Computed values

molybdenum film growth reaction Mo(PF3)6(g) + 12 NH3(g) → Mo(s) + 6 N2(g) + 6 PH3(g) + 18 HF(g)
functional: RPBE//rev-vdW-DF2
remark: this method missed its lab check, putting depositions too far uphill
electronic energy of reaction: 17.59 eV
thermodynamic driving force as ΔG of reaction at 200 °C, each gas at 1 bar: 3.01 eV
thermodynamic driving force as ΔG of reaction at 300 °C, each gas at 1 bar: 0.50 eV
thermodynamic driving force as ΔG of reaction at 400 °C, each gas at 1 bar: -2.02 eV

β-phase Si3N4 (0001) surface functionalized with NH2 at 6.0 groups/nm² and NH at 6.0 groups/nm², etch step (*N)2(*NH)Si(OH) + HF(g) + H2O(g) → (*N)2SiF(OH)···*NH2 + H2O(g) (HF adding across the Si-N back bond (to *NH), with H2O as the proton's relay), cell area 1.50 nm²
functional: HSE06-D3(BJ)//r2SCAN+rVV10
remark: r2SCAN+rVV10 missed its lab check on barriers; a better way to the gas may need less
effective activation energy Ea,eff (largest rise from any state to any subsequent state, desorption included): 1.97 eV